Crystal & Case & Functional & Result \\
\hline
wurtzite AlN containing 33.3 at.% neodymium relative to total cations & fully relaxed, single Al32Nd16N48 SQS, single domain & r2SCAN+rVV10 & clamped-ion piezoelectric constant e33 -0.68 C/m²; internal-strain part of the piezoelectric constant e33 2.15 C/m²; clamped-ion elastic constant C33 350 GPa \\
the gas-phase dissociative ionization e⁻ + CF3C≡CH → CF3CC⁺ (rearranged) + H + 2 e⁻ & parent molecule: 3,3,3-trifluoropropyne & ωB97M-V//ωB97X-D3(BJ) & thermochemical threshold energy at 0 K 15.66 eV \\